Computed values

* NaCl3 (Pm-3n): DFT-r2SCAN reflectance (450 nm) 66 %, reflectance (550 nm) 79 %, reflectance (633 nm) 82 %, reflectance (650 nm) 82 %
* Ce3Cs2S6 (C2/m): r2SCAN+rVV10 field gradient Vzz (Cs) -11.7 ×10²¹ V/m², field gradient's asymmetry (Cs) 0.00, quadrupole coupling size (Cs) 0.969 MHz, highest NQR line (Cs) 0.208 MHz
* anhydrous sodium alum (C2/m): DFT-r2SCAN electron density of states mass 0.53 m_e, effective density of conduction states at 300 K 9.8e+18 per cm³, distance to the next conduction band 1.56 eV, hole mass 2.2 m_e, hole density of states mass 3.3 m_e, effective density of valence states at 300 K 1.5e+20 per cm³
* ScCaTlCl6 (P-31c): r2SCAN+rVV10 energy of formation -2.32 eV/atom
* V4O3F9 (P1): r2SCAN+U hole mass (at 7° from [110]) 2.3 m_e, hole mass (at 5° from [1−10]) 6.3 m_e
* RuHg2KCl8 (P-1): r2SCAN+rVV10 distance to the next valence band of its spin 0.04 eV
* Bi3(Se2O5)(SeO3)3F (P21): DFT-HSE06 theoretical least direct gap 4.88 eV, theoretical band gap with spin-orbit coupling 4.23 eV, theoretical least direct gap with spin-orbit coupling 4.23 eV
* Ca6Au5 (Immm): DFT-r2SCAN wavelength (dip in reflectance) 480 nm, reflectance (dip in reflectance) 31 %